Within PBEsol on HSE06 geometries, the V(Si)–V(O) complex in α-quartz silicon dioxide [P3221] (charge +1, spin 1/2, about C1 symmetry, nucleus: O with 2 Si at 1.59 to 1.64 Å, 3.52 Å from the atom with the most spin) (remark: this charge is never the stable one) is found to have a ¹⁷O A_iso of -4.08 MHz, a ¹⁷O anisotropic HFCC A_aniso (A∥ = A_iso + 2A_aniso) of -9.59 MHz, an eQV_zz/h at the ¹⁷O nucleus of -4.81 MHz and a Voronoi spin population of the atom of 0.055 electrons.
Within r²SCAN on HSE06 geometries, C on O's site next to F on O's site in monoclinic HfO2 [P21/c] (charge 0, spin 1/2, on the O site with 4 Hf at a mean 2.20 Å and the O site with 3 Hf at a mean 2.08 Å, about C1 symmetry, nucleus: O with 3 Hf at 2.04 to 2.16 Å, 2.99 Å from the atom with the most spin) (remark: this charge is never the stable one; in a test radical the isotropic part was over 25% off the all-electron value) is found to have a ¹⁷O A_iso of -6.73 MHz and a ¹⁷O anisotropic HFCC A_aniso (A∥ = A_iso + 2A_aniso) of -3.80 MHz.